DFT results

Q: What does DFT-PBEsol give for a film with its surfaces parallel to the (100) planes of intermetallic BaZnAl₃ (thickness: approx. 13 Å)?
A: The work function φ is 3.56 eV.

Q: What does mBEEF give for K2AuI3Br2 [P-1] (remark: doubtful: it includes the strain energy of another functional's geometry)?
A: The K₂AuI₅–K₂AuBr₅ mixing energy (C2/m endmembers as reference) is 7.700 meV per atom.

Task: estimate the DFT (LDA) result for S₁₂SbTa₆Te₁₁W₆ [P31m, No. 157].
Answer: electronic density of states near the Fermi level (within about 0.4 eV) 0.496 states/eV per atom

Q: What does DFT-r2SCAN give for Ru substituting for Co in BaLa2Co [R3m] (1 in 7)?
A: The electronic density of states near the Fermi level (within about 0.4 eV) is 0.993 states/eV per atom.

Task: estimate the r2SCAN+rVV10 result for neutral arsenic on the sulfur site in AsLaS [Pnma, No. 62] (48 atoms per supercell, pure elements as reference).
Answer: ΔEf 3.17 eV

Task: estimate the TASK result for the (110) surface plane of lithium calcium bromide Li₂CaBr₄ [C2/m, No. 12] (slab thickness = 16.2 Å).
Answer: valence band maximum below the vacuum level 7.49 eV

Q: What does DFT-r2SCAN give for the hafnium gold silicide Hf₂AuSi₂ [P4/mbm, No. 127]?
A: The average volume per atom is 16.8 Å³/atom.

Q: What does rev-vdW-DF2 give for the zirconium titanium selenide Zr₃TiSe₈ [P3̄m1, No. 164]?
A: The average volume per atom is 24.3 Å³/atom.

Task: estimate the DFT-r2SCAN result for neutral palladium on the copper site (site 5 of 7) in intermetallic Pd₃Cu₁₃ [Amm2, No. 38] (supercell of 32 atoms).
Answer: mean outward displacement of first-shell atoms from the defect site 0.034 Å and largest displacement of a host atom 0.085 Å

Task: estimate the optB86b-vdW result for intermetallic Nb₁₂MoAl₃ [Pmmm, No. 47].
Answer: electronic density of states near the Fermi level (within about 0.4 eV) 1.008 states/eV per atom

Task: estimate the DFT-r2SCAN result for gallium substituting for copper in rhombohedral CuLaO₃ (site fraction 1/8).
Answer: electronic density of states near the Fermi level (within about 0.4 eV) 0.259 states/eV per atom

Q: What does r2SCAN+D3(BJ)-ATM give for ClCuIn₂Se₃ [Cm, No. 8]?
A: The CBM effective mass is 0.16 m_e.

Q: What does DFT-PBEsol give for intermetallic Co₂Pt₂Ni₃(112̄0) surface [R3m, No. 160] (slab thickness = 5.2 Å) (remark: doubtful: the cell isn't fully relaxed)?
A: The calculated band gap is 0.00 eV.

Q: What does LAK give for Nb4Se3S3 [Pm] (remark: doubtful: it includes the strain energy of another functional's geometry)?
A: The formation energy per atom is -1.08 eV/atom.

Q: What does PET-OMat-S (machine-learned potential) give for the lanthanum yttrium boride La₂YB₆ [R3̄m, No. 166]?
A: The isotropic shear modulus μ (Hill approximation) is 115.3 GPa, the E_VRH is 259.3 GPa, the highest Γ-point phonon frequency of the simulation cell is 607.4 cm⁻¹, the YB₂–LaB₂ mixing energy (P6/mmm endmembers as reference) is 50.27 meV per atom, the isotropic Poisson ratio (VRH) is 0.124 and the longitudinal acoustic velocity (polycrystalline average) is 6.684 km/s.

Q: What does DFT-r2SCAN give for intermetallic Ta₆Nb₆Pd₃Pt [R3, No. 146]?
A: The average volume per atom is 17.3 Å³/atom.